Calculated properties

InGa4Al3P8 (R3m) was studied in HSE06, where its calculated minimum vertical band gap equals 2.135 eV.

Within PBEsol, InLiSi2O6 (C222, #21) (remark: doubtful) is found to have a hole effective mass (harmonic mean over directions) of 2.451 m_0.

La2InGa3Al4 (Amm2) was studied in MACE-MPA-0 (machine-learned potential), where its aggregate shear-wave velocity V_S equals 2.382 km/s and its θ_D from elastic constants equals 285.3 K.

Within PET-OMat-S (machine-learned potential), V4GeSn3 (P-43m, #215) (remark: not the ground state; without LO-TO splitting) is found to have an ω_max(Γ) of 259 1/cm.

NaLaOTe (P4/nmm, #129) was studied in r2SCAN (remark: without LO-TO splitting), where its ω_max(Γ) equals 426 1/cm.

Zn4Si (I-42m, #121) (fixed Au4Si cell) was studied in r2SCAN, where its ρλ along the c-axis equals 7.818 10⁻¹⁶ Ω m².

Within r2SCAN, BaPtZn2Sn (I4mm) is found to have a formation energy per atom of -0.56 eV per atom.

Within PBEsol, AlCu2Ti3 (P4/mmm, #123) is found to have a lowest zone-center optical phonon frequency (negative if imaginary) of 111.7 1/cm, a basal-plane resistivity due to electron-phonon scattering at 300 K of 24.48 μΩ·cm, a phonon-induced electrical resistivity in the c direction at 300 K of 43.64 μΩ·cm, an EPC constant λ of 0.443 and an average distance an electron travels between collisions at 300 K of 4.176 nm.